Compound	Symmetry	System	Functional	Remark	Dipolar hyperfine coupling constant T of ¹⁸⁹Os (A_∥ = A_iso + 2T) [MHz]
C	Fd-3m	Os on C's site, charge -1, spin 1/2, about C3v symmetry, nucleus: Os with 12 C at 1.82 to 2.59 Å, part of the defect and with the most spin	DD-PBE0 on HSE06 geometries	transition-metal guests' couplings missed their lab check; the orbital term is left out, and may be large; the isotropic part lacks core polarization	161